Calculated properties

| Crystal | System | Theory | Remark | ²H quadrupole coupling constant C_Q [MHz] | η (EFG) |
|---|---|---|---|---|---|
| low-density amorphous InGaZnO4 (4.75 g/cm³) | H atom (neighbours Ga at 1.63 Å (which has 3 O), Zn at 1.94 Å (3 O); nearest O at 2.74 and 2.92 Å) at an O vacancy holding one H (charge +1; as H on metal; the missing O was bonded to 1 Ga and 2 Zn; nearest metals Ga at 1.8 Å, Zn at 2.1 Å, Zn at 2.8 Å, In at 3.1 Å and Ga at 3.7 Å) | HSE06 on r2SCAN geometries | such values missed their lab check, which had only other elements; a learned potential made the glass | 0.069 | 0.15 |